Calculated properties

LAK on r²SCAN geometries run on a-GaZnO (Ga:Zn = 5:1), O atom (neighbours Ga at 1.78 Å (which has 4 O), Ga at 1.82 Å (4 O); 2.51 Å from the defect) at an O vacancy with two H 3.8 and 4.0 Å away (charge +1; as unbonded H and H on metal; the missing O was bonded to 3 Ga; the metals nearest to the vacant site are Ga at 1.7 Å, Ga at 2.1 Å, Ga at 2.5 Å, Ga at 3.0 Å and Ga at 3.4 Å) (remark: a learned potential made the glass; this form is never the stable one in HSE06) finished: A_iso(¹⁷O) = -14.3 MHz, ¹⁷O hyperfine principal value (smallest in magnitude) = -0.7 MHz, principal ¹⁷O HFCC (middle in magnitude) = -1.2 MHz, ¹⁷O hyperfine principal value (largest in magnitude) = -41.1 MHz
r²SCAN on HSE06 geometries run on 4H-SiC [P6_3mc], N_C-Ti_Si, 4H polytype, charge 0, spin 1/2, on the hexagonal site of C and the quasi-cubic site of Si, about Cs symmetry, nucleus: Ti with 3 C at 2.01 to 2.13 Å and 1 N at 2.11 Å, part of the defect and with the most spin (remark: transition-metal guests' couplings missed their lab check; much of the isotropic part may be the PAW potential's error; the orbital term is left out, and may be large; in a test radical the isotropic part was over 25% off the all-electron value) finished: ⁴⁷Ti Fermi contact term a_iso = 17.5 MHz
rev-vdW-DF2 run on H-terminated Si(110) (apart from the reaction site), band of the bend of SiH bonded to three Si (4 modes per cell) at the reacting site after the step SnH4(g) → SnH3* + H* (at two bonded surface atoms (bare Si and bare Si)), slab model with a cell area of 1.3 nm² (remark: not checked against measurements; the product may have lower forms) finished: infrared band strength per cell for out-of-plane polarisation = 21 km/mol
DFT-PBEsol run on hydroxylated monoclinic HfO2(-111), with 2.3 terminal OH and 2.3 bridging OH per nm², band of the bend of OH bonded to two Hf (mixed with the Hf-O stretch of OH bonded to two Hf; the 4th highest in wavenumber of 4 such; one mode per cell) at the reacting site after the step O-HfCl3* + H2O → O-HfCl2(OH)* + HCl (earlier: HfCl4 binds at O-H and loses Cl as HCl), 1.3 nm² cell (remark: not checked against measurements; the product may have lower forms) finished: infrared band strength per cell for out-of-plane polarisation = 27 km/mol
r²SCAN+rVV10//rev-vdW-DF2 run on SiH2I2 adsorbate on the CoSi(100) slab with mixed Co–Si termination and a pre-existing I adlayer of 5.1 atoms/nm², periodic surface cell of 1.17 square nanometres (remark: the same calculation in rev-vdW-DF2 missed its lab check on clean surfaces; it may split as it lands; the search may have missed a lower arrangement of the layer; the slab's lower magnetic state isn't used) finished: binding energy to the surface (negative if bound) = -0.43 eV
r²SCAN+rVV10 on rev-vdW-DF2 geometries run on clean Ni(111), ordered monolayer of the carboxylic acid C13H10O2 (R-COOH → RCOO* + ½ H2, R = biphenyl-4-yl), areal density 3.21 nm⁻², 1-molecule supercell (remark: this kind of calculation missed its lab check; such changes were mostly too negative) finished: Φ_coated − Φ_uncoated = -1.23 eV
r²SCAN+rVV10 run on amorphous SiO2 slab bearing 4.1 OH per square nanometer of surface, band of the bend of OH bonded to Hf (mixed with the torsion of OH bonded to Si; one mode per cell) at the reacting site before the step O-H* + O-Hf(OH)3* → (O)2Hf(OH)2* + H2O (earlier: HfCl4 binds at O-H and loses Cl as HCl, then H2O replaces the grafted group's Cl with OH, releasing HCl (three times)), slab model with a cell area of 1.5 nm² (remark: not checked against measurements; one small patch, and a learned potential made the glass; less sure, as it couples to atoms that were held) finished: infrared band strength per cell for out-of-plane polarisation = 0.1 km/mol
LAK on r²SCAN geometries run on amorphous In-Ga-Zn-O (In:Ga:Zn = 2:3:1), O atom (bonded to 1 In, 1 Ga and 2 Zn; 2.82 Å from the defect) at interstitial H (charge +1; as a hydroxyl; nearest metals Ga at 2.6 Å, Ga at 2.6 Å, In at 2.7 Å, Zn at 2.8 Å and Ga at 2.8 Å) (remark: such values missed their lab check; a learned potential made the glass; includes a lasting rearrangement of the glass) finished: NQCC C_Q for ¹⁷O = 2.18 MHz